First-principles data

Q: What does r²SCAN give for low-temperature phase manganese bismuth?
A: The interband ε2 (3 eV) is 10 and the interband ε2 (5 eV) is 8.1.

Q: What does r2SCAN+rVV10 shifted to the HSE06 gap give for NaBiGe2Cl8 (space group P-1)?
A: The refractive index at long wavelengths is 2.06, the electronic permittivity is 4.24, the refractive index at 589 nm is 2.16, the birefringence at long wavelengths is 0.093, the birefringence at 589 nm is 0.129 and the Abbe number is 14.